First-principles data

| Crystal | Space group | System | Method | Result |
|---|---|---|---|---|
| tetragonal AlIr2HfSr | I-4m2, No. 119 | (100)-oriented surface, 4.2 Å thick film | optB88-vdW | calculated energy gap 0.00 eV |
| cubic Cu4PdNb | F-43m, No. 216 | neutral Cu on the Nb site, calculated in a cell of 24 atoms | r2SCAN meta-GGA | avg. 1NN radial relaxation around the defect (+ outward, − inward) 0.001 Å; maximum host-atom displacement 0.101 Å |
| rhombohedral Al3MoSc2 | R-3m, No. 166 | neutral Sc vacancy, calculated in a cell of 24 atoms | MS-B86bl | near-Fermi-level density of states (DOS, window half-width ≈ 0.4 eV) 0.688 states/eV per atom |
| V2Pt3 | I4/mmm | - | HSEsol | calculated energy gap 0.00 eV |
| CdHg3SSe3 | Amm2 | - | Stillinger-Weber (force field) | Hill shear modulus 23.14 GPa; polycrystalline Young's modulus (Hill) 60.87 GPa; highest phonon frequency at q = 0 for the cell used in the calculation 345.6 cm⁻¹; ΔH_mix relative to Cd4SSe3 (Amm2) and Hg4SSe3 (Amm2) 2.586 meV atom⁻¹; Poisson's ratio (Hill) 0.315; polycrystalline P-wave velocity 3.385 km/s |
| rhombohedral In5N4P | R3m, No. 160 | - | r2SCAN meta-GGA | V/N 17.3 Å³ per atom |
| tetragonal tetraberyllium boride | P4/nmm, No. 129 | (100)-oriented surface, 5.0 Å thick film | DFT (PBEsol) | work function φ 4.84 eV |
| Zn4Cd2SnO8 | I4/mmm | - | SevenNet-l3i5 (machine-learned potential) | V/N 12.4 Å³ per atom |
| rhombohedral CrAuTe2 | R-3m, No. 166 | (10-10)-oriented surface, 3.4 Å thick film | r2SCAN meta-GGA | calculated energy gap 0.00 eV |
| orthorhombic SnSr2 | Pnma, No. 62 | (001)-oriented surface, 20.0 Å thick film | DFT (PBEsol) | ionization energy 2.53 eV |
| monoclinic In2Bi2Te5S | Pm, No. 6 | - | SCAN+rVV10 | ΔH_mix relative to BiInS3 (R3m) and BiInTe3 (R3m) 9.201 meV atom⁻¹ |
| monoclinic HgKS | C2/m, No. 12 | - | optB88-vdW | electron effective mass m* 0.33 m_0 |